DFT results

Formula, Symmetry, Functional, Result
Lu2CoGe2, C2/m, r²SCAN, average Bader volume of Lu 15.2 Å^3; average Bader volume of Co 16.4 Å^3; average Bader volume of Ge 22.5 Å^3
Hf4Rh7Sn6, Im-3m, r²SCAN, average Bader volume of Hf 14.6 Å^3; average Bader volume of Rh 19.1 Å^3; average Bader volume of Sn 19.2 Å^3
Mg7Ga5, C2/m, r²SCAN, average Bader volume of Mg 10.2 Å^3; average Bader volume of Ga 32.8 Å^3
FrY2CuS4, Cmcm, r²SCAN, average Bader volume of Fr 35.8 Å^3; average Bader volume of Y 15.0 Å^3; average Bader volume of Cu 13.5 Å^3; average Bader volume of S 29.7 Å^3
Ca2Rh3Bi, R-3m, r²SCAN, average Bader volume of Ca 13.6 Å^3; average Bader volume of Rh 22.5 Å^3; average Bader volume of Bi 24.0 Å^3
ScPt5B, P4/mmm, r²SCAN, average Bader volume of Sc 8.9 Å^3; average Bader volume of Pt 17.2 Å^3; average Bader volume of B 6.7 Å^3
LaRh4In6, I-42m, r²SCAN, average Bader volume of La 23.3 Å^3; average Bader volume of Rh 21.0 Å^3; average Bader volume of In 21.9 Å^3
RhIrGaAl, P4mm, r²SCAN, average Bader volume of Rh 18.4 Å^3; average Bader volume of Ir 20.7 Å^3; average Bader volume of Ga 10.2 Å^3; average Bader volume of Al 4.5 Å^3
Sc2Mg6Zr, P6/mmm, r²SCAN, average Bader volume of Sc 30.1 Å^3; average Bader volume of Mg 13.4 Å^3; average Bader volume of Zr 55.6 Å^3
NbMnGa, Imma, r²SCAN, average Bader volume of Nb 16.7 Å^3; average Bader volume of Mn 13.4 Å^3; average Bader volume of Ga 15.3 Å^3
Sn2Se2S, Immm, r2SCAN+rVV10, average Bader volume of Sn 18.9 Å^3; average Bader volume of Se 31.0 Å^3; average Bader volume of S 27.8 Å^3
AgInAl4Te8, C2, r2SCAN+rVV10, average Bader volume of Ag 24.7 Å^3; average Bader volume of In 24.2 Å^3; average Bader volume of Al 8.7 Å^3; average Bader volume of Te 45.4 Å^3
CuFe2Ti3(PO4)6, P1, r2SCAN+U, average Bader volume of Cu 8.7 Å^3; average Bader volume of Fe 11.0 Å^3; average Bader volume of Ti 6.8 Å^3; average Bader volume of P 2.8 Å^3; average Bader volume of O 15.2 Å^3
Mn3Rh, I4/mmm, r²SCAN, average Bader volume of Mn 12.3 Å^3; average Bader volume of Rh 19.2 Å^3
Rb5Np2F12, P-1, r2SCAN+U, average Bader volume of Rb 26.1 Å^3; average Bader volume of Np 16.6 Å^3; average Bader volume of F 16.2 Å^3
Sc6Ag5Ga, Cmmm, r²SCAN, average Bader volume of Sc 12.1 Å^3; average Bader volume of Ag 27.4 Å^3; average Bader volume of Ga 27.3 Å^3